DFT results

Formula, Symmetry, Method, Magnetic moment per atom [μ_B/atom]
cubic Li3NiAs2 (lithium nickel arsenide), No. 224, DFT-PBE, 0.00